According to r2SCAN+rVV10, GeSSe (space group P2_1/c, #14) has an average on-site IFC (Ge) of 243 N/m, an average on-site IFC (Se) of 131 N/m and an average on-site IFC (S) of 149 N/m.
According to r2SCAN meta-GGA, Ba2Bi2O7 (space group Imma, #74) has an ω_max of 640 cm⁻¹, an average phonon frequency ⟨ω⟩ of 275 cm⁻¹, a Debye temp. (from avg. phonon frequency) of 527 K, a largest phonon band gap of 17 cm⁻¹, a ZPE of 51.1 meV per atom and a specific isochoric heat capacity cv at T = 298 K of 0.286 J/g·K.
According to r2SCAN meta-GGA, Cu3TeS3Cl (space group R3m) has an average on-site IFC (Cu) of 53 N/m, an average on-site IFC (Te) of 156 N/m, an average on-site IFC (S) of 135 N/m and an average on-site IFC (Cl) of 63 N/m.
At the r2SCAN meta-GGA level, AlN3Sr3 (space group P6_3/m, #176) shows a Sr-projected ⟨ωph⟩ of 133 cm⁻¹, an Al-projected ⟨ωph⟩ of 405 cm⁻¹ and a N-projected ⟨ωph⟩ of 403 cm⁻¹.
According to HSE06+SOC, holes in SrSnF4 (space group P4/nmm) has an absolute Seebeck coefficient S(T = 900 K) at doping level N = 1e+18 cm⁻³ of 821 μV/K, an absolute Seebeck coefficient S(T = 900 K) at doping level N = 1e+19 cm⁻³ of 623 μV/K, an absolute Seebeck coefficient S(T = 900 K) at doping level N = 1e+20 cm⁻³ of 424 μV/K and an absolute Seebeck coefficient S(T = 900 K) at doping level N = 1e+21 cm⁻³ of 224 μV/K.
At the r2SCAN+U level, Mg2NiO3 (space group C2/m) shows an ω_max of 673 cm⁻¹, a highest zone-center longitudinal optical phonon frequency of 666 cm⁻¹, an average phonon frequency ⟨ω⟩ of 377 cm⁻¹, a Debye temp. (from avg. phonon frequency) of 723 K, a largest phonon band gap of 0 cm⁻¹ and a ZPE of 70.1 meV per atom.
At the r2SCAN meta-GGA level, AgAsO6V (space group C2/c, #15) (evaluated at temperature T = 300 K) shows a phonon frequency below which 50% of the heat is carried for a grain size of 100 nm of 82 cm⁻¹ and a phonon frequency below which 90% of the heat is carried for a grain size of 100 nm of 205 cm⁻¹.
At the r2SCAN meta-GGA level, AsCu3Se4 (space group P-43m, #215) shows a resistivity temperature coefficient α at 300 K of 0.35 % per K, an electrical resistivity at 77 K of 8.9 uOhm cm, a lowest 8 nm nanowire resistivity among the three axes at 300 K of 85 uOhm cm, a current-weighted electron mean free path at 300 K of 6.1 nm, a τ_Drude (300 K) of 13 fs and an electronic thermal conductivity from the Wiedemann–Franz law at 300 K of 16 W/mK.
At the r2SCAN meta-GGA level, InO4Ta (space group Pnc2, #30) (evaluated at temperature T = 300 K) shows a phononic part of the thermal conductivity for heat flow along the crystallographic a axis of 12 W/mK, a κ_lat (b axis) of 11 W/mK and a lattice thermal conductivity along [001] of 8.9 W/mK.
At the r2SCAN+SOC level, p-type carriers in BeMgO4Zn2 (space group I-42m, #121) shows an absolute Seebeck coefficient S(T = 600 K) at doping level N = 1e+18 cm⁻³ of 768 μV/K, an absolute Seebeck coefficient S(T = 600 K) at doping level N = 1e+19 cm⁻³ of 570 μV/K, an absolute Seebeck coefficient S(T = 600 K) at doping level N = 1e+20 cm⁻³ of 374 μV/K and an absolute Seebeck coefficient S(T = 600 K) at doping level N = 1e+21 cm⁻³ of 196 μV/K.
According to r2SCAN meta-GGA, IrPTe (space group P2_13, #198) (evaluated at temperature T = 600 K) has a lattice thermal conductivity κL of 18 W/mK, a κL (isotopically pure) of 19 W/mK, a lattice contribution to the thermal conductivity with 100 nm grains of 9.8 W/mK, a lattice component of thermal diffusivity of 8.3 mm²/s, a volumetric heat capacity at constant volume of 2.17 MJ/(m³ K) and an anharmonic phonon linewidth as a percentage of phonon frequency (weighted by heat capacity) of 0.47.
At the r2SCAN meta-GGA level, Cu2InO4Sc (space group P-3m1, #164) shows a static k value of 10.
At the HSE06+SOC level, p-type carriers in Al3Ir (space group P6_3/mmc, #194) shows an absolute Seebeck coefficient S(T = 900 K) at doping level N = 1e+18 cm⁻³ of -8 μV/K, an absolute Seebeck coefficient S(T = 900 K) at doping level N = 1e+19 cm⁻³ of -8 μV/K, an absolute Seebeck coefficient S(T = 900 K) at doping level N = 1e+20 cm⁻³ of -8 μV/K and an absolute Seebeck coefficient S(T = 900 K) at doping level N = 1e+21 cm⁻³ of -7 μV/K.
According to r2SCAN meta-GGA, AsO6SrTa (space group P312, #149) has a powder d_eff of 1.31 pm/V, a largest second-harmonic generation d coefficient for all-parallel polarisations of 1.89 pm/V and a Miller's rule coefficient Δ of 0.073 pm/V.
According to HSE06+SOC, electron carriers in CuRbS4Y2 (space group Cmcm, #63) has an absolute Seebeck coefficient S(T = 900 K) at doping level N = 1e+18 cm⁻³ of -614 μV/K, an absolute Seebeck coefficient S(T = 900 K) at doping level N = 1e+19 cm⁻³ of -417 μV/K, an absolute Seebeck coefficient S(T = 900 K) at doping level N = 1e+20 cm⁻³ of -225 μV/K and an absolute Seebeck coefficient S(T = 900 K) at doping level N = 1e+21 cm⁻³ of -67 μV/K.
At the r2SCAN+rVV10 level, BiScSe3 (space group R3m, #160) shows a calculated direct band gap of 1.45 eV and a calculated Eg^SOC of 0.54 eV.